{"compound": "CH3C(O)CHC(CH2)O adsorbed on Si-terminated PtSi(011) (axes b < a < c)", "method": "rev-vdW-DF2", "shortest bond from adsorbate C to surface Si [Å]": 2.02, "shortest bond from adsorbate O to surface Si [Å]": 1.73, "longest C-C bond length within the adsorbate [Å]": 1.48, "longest C-O bond length within the adsorbate [Å]": 1.37}
{"compound": "CH3C(CH2)N adsorbed on the NiSi (010) facet terminated by nickel and silicon (b axis shortest, c axis longest)", "method": "rev-vdW-DF2", "shortest bond from adsorbate C to surface Si [Å]": 2.00, "shortest bond from adsorbate N to surface Si [Å]": 1.84, "C-H bond length within the adsorbate [Å]": 1.10, "longest C-C bond length within the adsorbate [Å]": 1.50, "C-N bond length within the adsorbate [Å]": 1.32}
{"compound": "CCCCC* on Si-terminated TaSi2(10-12)", "method": "rev-vdW-DF2", "shortest bond from adsorbate C to surface Si [Å]": 1.85, "shortest bond from adsorbate C to surface Ta [Å]": 2.20, "longest C-C bond length within the adsorbate [Å]": 1.47}
{"compound": "CCC adsorbed on Si-terminated C54-TiSi2(111)", "method": "rev-vdW-DF2", "remark": "the surface itself rearranges", "shortest bond from adsorbate C to surface Si [Å]": 1.82, "shortest bond from adsorbate C to surface Ti [Å]": 2.19, "longest C-C bond length within the adsorbate [Å]": 1.45}
{"compound": "CH3CHC on the Mo/Si-terminated (110) surface of tetragonal MoSi2", "method": "rev-vdW-DF2", "shortest bond from adsorbate C to surface Si [Å]": 1.88, "shortest bond from adsorbate C to surface Mo [Å]": 2.29, "longest C-C bond length within the adsorbate [Å]": 1.51, "longest C-H bond length within the adsorbate [Å]": 1.11}
{"compound": "cyclo[CH(SiCl3)CHCHCHCH] adsorbed on the Si-terminated (011) surface of MnP-type RhSi (b < a < c)", "method": "rev-vdW-DF2", "shortest bond from adsorbate C to surface Si [Å]": 1.93, "shortest bond from adsorbate C to surface Rh [Å]": 2.41, "longest Cl-Si bond length within the adsorbate [Å]": 2.06, "Si-C bond length within the adsorbate [Å]": 1.87, "longest C-C bond length within the adsorbate [Å]": 1.57}
{"compound": "CH2NCH adsorbed on the Si-terminated (112) surface of tetragonal WSi2", "method": "rev-vdW-DF2", "shortest bond from adsorbate C to surface Si [Å]": 1.91, "shortest bond from adsorbate N to surface Si [Å]": 1.87, "C-H bond length within the adsorbate [Å]": 1.10, "longest C-N bond length within the adsorbate [Å]": 1.47}
{"compound": "cyclic C(CH2CH3)CH2CH2CH2CH2 adsorbed on Si-terminated NiSi2(111)", "method": "rev-vdW-DF2", "shortest bond from adsorbate C to surface Si [Å]": 1.96, "longest C-C bond length within the adsorbate [Å]": 1.56}